We ran r2SCAN on Sc4Ni2PdCu in R-3m (remark: metallic, and in good metals electrons carry most of the heat) and found that its Pugh's ratio B/G is 2.47, its longitudinal wave velocity is 5.41 km/s, its shear wave velocity is 2.77 km/s, its average elastic wave velocity v_m is 3.11 km/s, its θ_D is 363 K and its lower limit of lattice thermal conductivity is 0.94 W/(m K).

When cubic YRu4As12 in Im-3 is calculated with r2SCAN (remark: metallic, and in good metals electrons carry most of the heat), the Pugh's ratio B/G is 1.80, the longitudinal wave velocity is 5.65 km/s, the shear wave velocity is 3.19 km/s, the average elastic wave velocity v_m is 3.55 km/s, the θ_D is 402 K and the lower limit of lattice thermal conductivity is 0.97 W/(m K).

We ran r2SCAN on orthorhombic Pd3B in Imm2 (remark: metallic, and in good metals electrons carry most of the heat) and found that its Pugh's ratio B/G is 4.05, its longitudinal wave velocity is 4.67 km/s, its shear wave velocity is 2.01 km/s, its average elastic wave velocity v_m is 2.28 km/s, its θ_D is 287 K and its lower limit of lattice thermal conductivity is 0.87 W/(m K).

We ran r2SCAN on monoclinic La3Ag2Sn4 in C2/m (remark: metallic, and in good metals electrons carry most of the heat) and found that its Pugh's ratio B/G is 1.93, its longitudinal wave velocity is 3.86 km/s, its shear wave velocity is 2.14 km/s, its average elastic wave velocity v_m is 2.38 km/s, its θ_D is 234 K and its lower limit of lattice thermal conductivity is 0.50 W/(m K).